Crystal; Space group; System; Functional; Remark; Result
Hf1 Se4 V1; P21/m; sheet, 2 layers; rVV10; -; theoretical band gap 0.00 eV
(100)-oriented Al3 O6 Y1 surface; C2/c; 9.6 Å film; DFT-LDA; -; theoretical band gap 2.63 eV
Al3 As2 Ga1 Sb2; Cmm2; -; GGA-PBEsol; -; bulk modulus 61 GPa
beta-cristobalite SiO2; I-42d; iridium-for-silicon substitution, 1 in 16; TM; -; "net spin moment of the cell 2.999 μB; largest spin moment on one atom 1.834 μB"
C1 N3 Nb4 Ta4; P3m1; -; r2SCAN meta-GGA; -; density of states within about 0.4 eV of the Fermi level 0.402 states/eV per atom
(110)-oriented Ag2 Cu1 surface; Fmmm; 7.6 Å film; GGA-PBEsol; -; work function 4.30 eV
(10-10)-oriented Ge1 Hf1 Ti1 surface; P-62m; 12.1 Å film; BEEF-vdW; -; density of states within about 0.2 eV of the Fermi level 0.964 states/eV per atom
(101)-oriented tetragonal FeSi2 surface; -; 9.5 Å film; r2SCAN meta-GGA; -; "mean distance to the nearest neighbour 2.275 Å; distance between the film's outermost nuclei 8.051 Å; shortest distance between two atoms 2.233 Å"
Cd2 Hg1 Se3; R3; neutral vacant cadmium site (site 2 of 2), 24-atom cell, from the pure elements; r2SCAN meta-GGA; -; formation energy 3.61 eV
Na2LiRhH6; P-3m1; Ca substituting for Na, 1 in 6; DD-r2SCANH; doubtful: the k-mesh, or the interpolation on it, may be too coarse; theoretical widest gap near the Fermi level 4.323 eV
WVS2Se2; P1; Bi substituting for S (site 4 of 4), 1 in 8; r2SCAN meta-GGA; doubtful: the cells may differ in a second way, such as a distortion that only some of them made, so their differences needn't come from the stated change; density of states within about 0.4 eV of the Fermi level 0.489 states/eV per atom
HfTe; P-6m2; (11-20) surface, 7.4 Å film; GGA-PBEsol; -; ionization potential 3.75 eV